* SiH3SiH2SiH2 adsorbed on Ru/Si-terminated CsCl-type RuSi(110) precovered with 6.2 CO per nm², A = 0.97 nm²: rev-vdW-DF2 shortest Si–Ru bond length between adsorbate and surface 2.43 Å, nearest-neighbor distance from adsorbate Si to surface Si 2.74 Å, shortest H–Ru bond length between adsorbate and surface 1.79 Å, d_max(Si-H) within the adsorbate 1.67 Å, maximum Si-Si bond length within the adsorbate 2.36 Å
* zincblende GaAs in No. 216, point defect Ta_Ga, defect charge +2, concentration 1e20 cm⁻³, carrier-phonon scattering not included: PBEsol (partly with r2SCAN force constants) + T-matrix and Boltzmann transport (remark: the same calculation in r2SCAN missed its lab check on dopants that give free carriers; from a small supercell, whose images affect the defect strongly) average inverse relaxation time for phonon-defect scattering at 0.5 THz (mass term only) 0.038 ns⁻¹, average inverse relaxation time for phonon-defect scattering at 1 THz (mass term only) 1.2 ns⁻¹, average inverse relaxation time for phonon-defect scattering at 1.5 THz (mass term only) 34 ns⁻¹, average inverse relaxation time for phonon-defect scattering at 2 THz (mass term only) 39 ns⁻¹, average inverse relaxation time for phonon-defect scattering at 3 THz (mass term only) 21 ns⁻¹, average inverse relaxation time for phonon-defect scattering at 4 THz (mass term only) 12 ns⁻¹
* SiO2(101) (α-cristobalite, OSiMe3: 2.4 nm⁻², OH: 2.4 nm⁻²), Cl atom (bonded to Nb; Cl-Nb 2.27 Å) of intact adsorbed NbCl5, coverage = 0.61/nm2: HSE06 ΔSCF on r2SCAN+rVV10 geometries (remark: not checked against measurements; one of several forms of this termination) E_B(Cl 2p3/2) minus mean E_B of the 5 Cl bonded to Nb in gaseous NbCl5 -1.24 eV
* gas-phase reaction (C5H5)Ta(CO)4 + HCl → TaCl(CO)4 + C5H6: PBE0-D3(BJ)//ωB97X-D3(BJ) (remark: the same calculation in ωB97M-V missed its lab check on transition metals' reaction enthalpies) Δ_rH(298 K) 90.4 kJ mol⁻¹
* Ge-H scission in the SiGe cluster model GeH2(SiH3)-H by H2O, assisted by NH3, in water, 3 more waters included explicitly, 1 mol dm⁻³ etchant, proceeds directly with no adduct: LC-ωPBE-D3(BJ)/SMD//B3LYP-D4 (remark: this method missed its lab check; ωB97M-V's barriers for Ge and SiGe are far above those from measured etch rates) overall free-energy barrier ΔG‡ (25 °C, largest climb from the reactants or any earlier minimum) 145.2 kJ mol⁻¹, lg(k/s⁻¹) per bond from Eyring theory at 25 °C and c(etchant) = 1 mol/L -12.6
* gaseous Nb(OH), name: hydroxoniobium: binary-encounter-Bethe (BEB) theory on G0W0 levels//ωB97X-D3(BJ) (remark: not checked against measurements) Maxwellian electron-impact ionization rate coefficient at T_e = 2 eV 1.7e-15 m³/s, Maxwellian electron-impact ionization rate coefficient at T_e = 3 eV 7.5e-15 m³/s, Maxwellian electron-impact ionization rate coefficient at T_e = 5 eV 2.9e-14 m³/s, Maxwellian electron-impact ionization rate coefficient at T_e = 10 eV 9.7e-14 m³/s
* a free-standing (011) film of 10 cation layers cut from polar orthorhombic (Pca21) ZrO2, polar axis c, bare: r2SCAN+rVV10 (remark: this method missed its lab check; it may have no barrier to the lower form; only metastable) relative change in interlayer spacing from the bulk value for cation layers 1 and 2 (layer 1 at the positive face of the polarisation) -1.7 %, relative change in interlayer spacing from the bulk value for cation layers 2 and 3 (layer 1 at the positive face of the polarisation) -1.6 %, relative change in interlayer spacing from the bulk value for cation layers 3 and 4 (layer 1 at the positive face of the polarisation) 0.0 %, relative change in interlayer spacing from the bulk value for cation layers 4 and 5 (layer 1 at the positive face of the polarisation) 2.3 %, relative change in interlayer spacing from the bulk value for cation layers 5 and 6 (layer 1 at the positive face of the polarisation) -0.8 %, relative change in interlayer spacing from the bulk value for cation layers 6 and 7 (layer 1 at the positive face of the polarisation) 4.5 %
* reaction Zr(cyclo[CCHCHCHCH])CpCl2* → ZrCpCl2* + cyclo[CCHCHCHCH]* on Si-terminated ZrSi2(021) (axes c < a < b): harmonic transition-state theory on RPBE//rev-vdW-DF2 (remark: the saddle has no imaginary mode on a rigid slab; the barrier may be too low, as DFT didn't follow the whole path; DFT didn't follow the whole path) log10 of the forward rate constant in s⁻¹ at 200 °C -2.2, log10 of the forward rate constant in s⁻¹ at 300 °C 0.5, log10 of the forward rate constant in s⁻¹ at 400 °C 2.4, log10 k_b (s⁻¹ per site, unit coverages) at 300 °C -2.3
* gas-phase reaction Pt(acac)2 + CH3 → Pt(CH3C(O)CHC(CH2)O)(acac) + CH4, acac: acetylacetonate: r2SCAN-D4//ωB97X-D3(BJ) (remark: the same calculation in ωB97M-V missed its lab check on transition metals' reaction enthalpies) Δ_rH(298 K) -51.3 kJ mol⁻¹
* parallel bilayer of MoSi2N4 in AbBcBbA AbBcBbA stacking, out-of-plane pressure of 1 GPa, stacking labeled bottom to top, anions in uppercase: r2SCAN+rVV10 (remark: not checked against measurements) energy (enthalpy) relative to AbBcBbA BcCaCcB stacking 84.80 meV per unit cell, van der Waals gap (distance between facing atomic planes) 3.360 Å
* clean (111) surface of bixbyite Y2O3, reaction Y(CH3COO)* + CH3COOH(g) → Y(CH3COO)2* + H* (on O) at a top Y atom (originally bonded to 5 O), cell area 1.94 nm²: rev-vdW-DF2//r2SCAN+rVV10 (remark: not checked against measurements; a state may be metastable) reaction energy ΔE for taking up the ligand -1.82 eV
* (01-12) surface of α-AlF3 at its hexacoordinate site, reaction Al* + 3 F* + Hacac(g) → Al vacancy + AlF2(acac)(g) + HF(g) at a top Al atom (originally bonded to 6 F), cell area 1.92 nm²: rev-vdW-DF2//r2SCAN+rVV10 (remark: r2SCAN+rVV10 missed its lab check on which materials etch) energy change of the overall reaction per etched atom 3.78 eV
* theta-Al2O3, N_O–Si_Al, lowest-energy configuration for each charge state: r²SCAN (remark: not checked against measurements) lowest eigenvalue of the elastic dipole tensor in charge state 0 (positive for lattice expansion) -3.2 eV, second-largest principal component of the elastic dipole tensor for charge state 0 (positive if the defect expands the lattice) -1.5 eV, maximum eigenvalue of the elastic dipole tensor P_ij for q = 0 (positive = expansive) 1.6 eV
* reaction Si2Cl6* → 2 SiCl3* on Co/Si-terminated CoSi(100) precovered with 0.6 iPr-dad per nm², 1.56 nm² cell, iPr-dad: 1,4-diisopropyl-1,4-diazabutadiene: harmonic transition-state theory on r2SCAN+rVV10//rev-vdW-DF2 (remark: the same calculation in rev-vdW-DF2 missed its lab check on clean surfaces' barriers; an adsorbed state may be short-lived; the saddle is mainly another motion than the bond's breaking; the slab's lower magnetic state isn't used; may be too fast, as any rise to the separated fragments isn't counted; further bonds break past the saddle) log10 of the forward rate constant in s⁻¹ at 200 °C 10.4, log10 of the forward rate constant in s⁻¹ at 300 °C 10.9, log10 of the forward rate constant in s⁻¹ at 400 °C 11.3
* aqueous cleavage of the Si-O bond of Si(OH)2-O in the ring Si(OH)2O(SiH2O)2 (a cluster model of strained SiO2) by HO2⁻ (keeping its O-O bond), associative pathway, 3 additional explicit waters, etchant concentration 1 mol/L: B3LYP-D4/C-PCM (remark: this method missed its lab check) free-energy increase ΔG at 25 °C between the two states identified by ωB97M-V as setting the barrier 62.0 kJ mol⁻¹
* O vacancy with added NH near the interface of Al2SiO5 on GaN(0001), interface 1 between GaN (Ga face, (0001)) and amorphous Al2SiO5, 0.8 Å into the Al2SiO5: TASK (remark: one site in one model; a metastable level in HSE06; the same calculation in HSE06 missed its lab check) E_t − E_v (+2/+1), GaN 0.83 eV, E_t − E_v (+1/0), GaN 0.10 eV